DFT results

| Compound | Theory | Remark | Rate per path of hopping in the second easiest direction (25 °C) [s⁻¹] | Rate per path of hopping in the second easiest direction (100 °C) [s⁻¹] | Rate per path of hopping in the second easiest direction (250 °C) [s⁻¹] | Rate per path of hopping in the second easiest direction (400 °C) [s⁻¹] |
|---|---|---|---|---|---|---|
| tungsten adatom on iridium (110) | transition-state theory on r2SCAN+rVV10 with PBEsol's prefactor | this method missed its lab check on barriers; the program warned about an electronic state; the slab's magnetism may be an artefact | 5.9e-23 | 4.8e-16 | 3.6e-08 | 0.00085 |
| adsorbed Ag monomer on the p(2×2) buckled-dimer phase of clean Si(100) | transition-state theory on r2SCAN+rVV10 | this method missed its lab check on barriers; a lower route may have been missed | 4.7 | 1200 | 650000 | 2.1e+07 |
| lone W adatom on 1.5% biaxially compressed Cu(110) | transition-state theory on r2SCAN+rVV10 | not checked against measurements; the adatom is metastable, as it's lower once it enters or rearranges the surface; the adatom is partly embedded, or the surface buckles under it | 4.9e-20 | 1.4e-13 | 3.1e-06 | 0.037 |
| rhodium adatom on tungsten (100) | transition-state theory on r2SCAN+rVV10 | this method missed its lab check on barriers; the slab's magnetism may be an artefact | 4.5e-08 | 0.00039 | 12 | 3800 |